DFT results

transition-state theory on r2SCAN+rVV10 gives 1,3-dimethylimidazol-2-ylidene adsorbed on methylated amorphous SiO2 (a model of SiOCH), with 2.8 Si-CH3 and 1.4 OH per nm² (1.45 nm² cell, gas at 10 Pa) (remark: not checked against measurements; one patch of a glass that a learned potential made; the slab may have a lower form) a log10 θ$_{mol}$,eq (fractional, non-reactive) at 250 °C of -2.1.
r²SCAN gives an O atom (bonded to 1 In, 1 Ga and 1 Zn; 1.74 Å from the defect) at interstitial H (charge +1; as a hydroxyl; nearest metals Ga at 2.4 Å, Zn at 2.5 Å, In at 2.7 Å, Ga at 2.8 Å and In at 3.1 Å) in amorphous form of InGaZnO$_4$ (remark: such values missed their lab check; a learned potential made the glass) a ¹⁷O quadrupolar coupling constant C_Q of 4.35 MHz and an EFG tensor asymmetry of 0.38.
PBEsol on HSE06 geometries predicts that the titanium interstitial (Ti$_\text{i}$) in 4H-SiC (P6$_3$mc) (4H polytype, charge +3, spin 1/2, about Cs symmetry, nucleus: Ti with 6 C at 1.96 to 2.42 Å and 6 Si at 2.23 to 2.54 Å, part of the defect and with the most spin) (remark: a mean over unlike nuclei or directions) has a Voronoi atomic spin population ρ of 0.528 electrons.
r2SCAN ΔSCF on r2SCAN+rVV10 geometries gives a Ga atom (bonded to 3 C, and to 3 Ru of the surface) of intact adsorbed GaEt3 on bare Ru(0001) (coverage 0.99 per nm²) (remark: not checked against measurements; at best metastable, as a reacted form is lower) a core-level Ga 2p3/2 binding-energy shift (relative to Ga bonded to 3 C in gaseous GaEt3, after adding the adsorbate-free surface's work function) of -1.72 eV, an initial-state part of the Ga 2p3/2 shift (relative to Ga bonded to 3 C in gaseous GaEt3, after adding the adsorbate-free surface's work function) of 1.14 eV and a final-state (screening) part of the Ga 2p3/2 shift (relative to Ga bonded to 3 C in gaseous GaEt3, after adding the adsorbate-free surface's work function) of -2.86 eV.